Computed values

* Sb₃GaS₄Te₂ [#8]: r2SCAN+D3(BJ) (remark: doubtful) one-third of the trace of the high-frequency dielectric tensor 14.13, isotropically averaged refractive index n(λ → ∞) 3.759